{"formula": "AlH3(N(CH3)3) adsorbed on Rh(111) precovered with 2.5 Me-amd per nm²", "case": "1.57 nm² cell, Me-amd: N,N'-dimethylacetamidinate", "xc": "rev-vdW-DF2", "remark": "it may split as it lands", "shortest bond from adsorbate Al to surface Rh [Å]": 2.39, "shortest bond from adsorbate H to surface Rh [Å]": 1.64, "Al-N bond length within the adsorbate [Å]": 2.04, "longest C-N bond length within the adsorbate [Å]": 1.49, "longest Al-H bond length within the adsorbate [Å]": 1.84}
{"formula": "Al(C2H5)3 on Al/Rh-terminated RhAl(110) with 4.0 preadsorbed C2H5 per nm²", "case": "simulation cell of 1.01 nm² in the surface plane", "xc": "rev-vdW-DF2", "remark": "it may split as it lands", "shortest bond from adsorbate Al to surface Rh [Å]": 2.59, "shortest bond from adsorbate Al to surface Al [Å]": 3.02, "shortest bond from adsorbate C to surface Rh [Å]": 2.23, "longest Al-C bond length within the adsorbate [Å]": 2.44, "Al-H bond length within the adsorbate [Å]": 1.97, "longest C-C bond length within the adsorbate [Å]": 1.54}